First-principles data

O at the Σ11 (113)[1-10] symmetric tilt grain boundary in fcc Rh, substituting for Rh 0.7 Å from the boundary plane, one solute atom per 0.84 nm² by r2SCAN (remark: this method missed its lab check) → segregation energy with respect to the interstitial solute in bulk Rh (negative if bound) -0.12 eV